Within r2SCAN with HSE06 band edges, In-site Sn in In4Bi2S9 (space group No. 165) (4d position, fractional coordinates 1/3, 2/3, 0.02) is found to have a no. of unpaired e⁻ (charge +1) of 0.00, a no. of unpaired e⁻ (charge 0) of 1 and a no. of unpaired e⁻ (charge -1) of 0.00.
The (001) facet of SnLa2O5 (space group No. 62) (O-terminated, with O and Sn beneath) was studied in r2SCAN, where its outward shift δz of outer O atoms with respect to mid-slab equals -0.21 Å.
Within HSE06, a Mg-site vacancy in Ba2MgB2O6 (space group No. 166) (remark: further charges may be stable) is found to have a trap level Et − Ev (0/2-) of 0.74 eV and a trap depth Ec − Et (0/2-) of 5.87 eV.
Ni2MgO4 (space group No. 141) was studied in r2SCAN, where its magnetic moment equals 0.3 μB/atom.
Within r2SCAN, the (101) surface of MgCd (space group Pmma) (ending in Cd over Mg) is found to have an isotropic part of the surface stress tensor (positive for tension) of 1.1 N/m.
B-site Be in Na8CsB21O36 (space group No. 82) (2c (0, 0.5, 0.25)) was studied in HSE06 (remark: further charges may be stable), where its trap level Et − Ev (0/-) equals 0.95 eV and its trap depth Ec − Et (0/-) equals 5.61 eV.
Within r2SCAN with HSE06 band edges, N vacancy in Ge3N4 (space group P31c) (site 6c at 0.0 0.68 0.04) (remark: further charges may be stable) is found to have a zero-phonon line (ZPL) for electron capture at q = +1 of 1.94 eV, a relaxation energy E_rel (electron capture, initial charge +1) of 0.70 eV, an average phonon energy for electron capture in charge state +1 of 65 meV, a lower bound on the electron–phonon coupling strength (Huang–Rhys S) for electron capture at defect charge +1 of 10.7, a classical electron capture barrier for charge state +1 of 0.55 eV and a peak photon energy emitted if electron capture by the +1 charge state is radiative of 1.25 eV.
A Ga-site vacancy in GaMg2SbN4 (space group No. 31) was studied in HSE06, where its trap level Et − Ev (+/-) equals 1.99 eV and its trap depth Ec − Et (+/-) equals 0.65 eV.
The (103) surface of BaZn2Si2 (space group I4/mmm) (ending in Zn over Si) was studied in r2SCAN, where its outward shift δz of outer Zn atoms with respect to mid-slab equals -0.31 Å.
Within HSE06, F on O's site next to Na on Sn's site in α-SnO (space group P4/nmm) is found to have a binding energy Eb (EF at the VBM, positive means attraction) of 0.54 eV, a binding energy Eb (EF at midgap, positive means attraction) of 0.54 eV, a binding energy Eb (EF at the CBM, positive means attraction) of 0.54 eV and a binding energy Eb (neutral pair from neutral constituents, positive means attraction) of 1.16 eV.
Within HSE06, Nb-site vanadium in NbCu2AgSe4 (space group No. 111) is found to have a trap level Et − Ev (0/-) of 1.33 eV and a trap depth Ec − Et (0/-) of 0.69 eV.
Zn-site Al in RbZn2HP2O8 (space group No. 2) (2i site at (0.11, 0.12, 0.77), under the growth conditions most favorable for the defect) was studied in r2SCAN with HSE06 band edges, where its defect formation energy of the +1 charge state for EF at the valence band edge equals -2.51 eV and its defect formation energy of the -1 charge state for EF at the valence band edge equals 7.82 eV.
Within HSE06, Se vacancy in Mg3ZnSe4 (space group P-43m) (remark: further charges may be stable) is found to have a trap level Et − Ev (2+/0) of 1.88 eV and a trap depth Ec − Et (2+/0) of 1.37 eV.
Co on Cd's site in Ag2CdO4 (space group I41/a) (in equilibrium with the phases into which the crystal would decompose) was studied in r2SCAN with HSE06 band edges (remark: further charges may be stable), where its ΔHf (EF = E_VBM + Eg/2) equals 2.08 eV.
A Se interstitial in TaCu2AgSe4 (space group No. 111) (in the growth limit that most favours this defect) was studied in r2SCAN+rVV10 with HSE06 band edges, where its defect formation energy of the +2 charge state for EF at the valence band edge equals 1.67 eV, its defect formation energy of the +1 charge state for EF at the valence band edge equals 1.14 eV, its defect formation energy of the 0 charge state for EF at the valence band edge equals 1.50 eV, its defect formation energy of the -1 charge state for EF at the valence band edge equals 3.75 eV and its defect formation energy of the -2 charge state for EF at the valence band edge equals 6.24 eV.
Within HSE06, the (001) facet of Zn2OS (space group No. 122) (terminated by half a plane of Zn, with OS beneath, from the bulk band edges) is found to have a valence band maximum below the vacuum level of 6.2 eV.